{"compound": "theta-Al2O3", "space_group": "C2/m", "system": "vacancy of Al, charge +2, spin 3/2, on the Al site with 4 O at a mean 1.77 Å, about C1 symmetry, nucleus: O with 1 O at 1.32 Å and 2 Al at 1.92 to 2.10 Å, 5.35 Å from the atom with the most spin", "method": "HSE06", "remark": "a lower, rearranged state exists; the state is in doubt; the ground state is unsure", "isotropic hyperfine interaction with the oxygen-17 nucleus [MHz]": -10.8, "uniaxial hyperfine constant b of the oxygen-17 nucleus (A∥ = a + 2b) [MHz]": -19.0, "¹⁷O NQCC [MHz]": -14.5, "quadrupole asymmetry parameter": 0.42, "atomic spin population (Voronoi partitioning) [electrons]": 0.307, "s contribution to the site's PAW-sphere spin magnetisation [electrons]": 0.006}